We ran r2SCAN on Bi6Ag3PtNi2 in R-3, No. 148 (biaxially strained by +1% in the (0001) plane) (remark: without LO-TO splitting) and found that its top zone-centre optical mode is 165 cm^-1.

We ran MS0 on Rb2TiCl4Br2 in I4/mmm (remark: doubtful: it includes the strain energy of another functional's geometry) and found that its enthalpy of formation is -1.89 eV atom⁻¹.

We ran PBEsol on GaInNiZr6 in P-6, No. 174 and found that its calculated band gap is 0.00 eV.

We ran r2SCAN on Al4InN2P3 in R3m, No. 160 and found that its lattice parameter a is 3.650 Å, its length of lattice vector c is 44.86 Å, its ρ_calc is 3.308 g/cm³, its mean NN distance is 2.110 Å, its minimum first-shell coordination distance d_min of N is 1.872 Å and its longest N bond length in the first coordination shell is 1.885 Å.